First-principles data

Compound; Method; Remark; ΔEr (each adsorbed species calculated separately) [eV]
dissociation step *Ru(C2H5)(CO)2 → *Ru(C2H5)(CO) + *CO on the (10-15) facet of Ru; RPBE//rev-vdW-DF2; this method puts whole depositions too far uphill; -0.17